DFT results

When SrAl2Ge2O8 in P-3, #147 is calculated with SevenNet-l3i5 (machine-learned potential), the Hill-averaged shear modulus GH is 34.58 GPa, the VRH Young's modulus is 90.79 GPa, the single-crystal elastic constant C11 is 147.5 GPa, the single-crystal elastic constant C12 is 70.65 GPa, the single-crystal elastic constant C13 is 45.66 GPa and the single-crystal elastic constant C33 is 118.7 GPa.

When ordered Mg0.25Zn0.75S0.75Te0.25 in P3m1, #156 is calculated with DFT-PBEsol, the Hill-averaged shear modulus GH is 23.03 GPa, the VRH Young's modulus is 61.47 GPa, the single-crystal elastic constant C11 is 94.69 GPa, the single-crystal elastic constant C12 is 46.46 GPa, the single-crystal elastic constant C13 is 37.89 GPa and the single-crystal elastic constant C33 is 125.4 GPa.